DFT results

crystal & theory & remark & result \\
\hline
glassy Nb$_{0.34}$Zr$_{0.3}$Y$_{0.2}$Sc$_{0.16}$O$_x$ & r2SCAN+rVV10 & a learned potential made the glass & electronic dielectric constant 4.59; static dielectric constant 23.0 \\
glassy Si–Te–S (5 at.% Si, 50 at.% Te and 45 at.% S) & r2SCAN+rVV10 & a learned potential made the glass & density 4.25 g/cm³ \\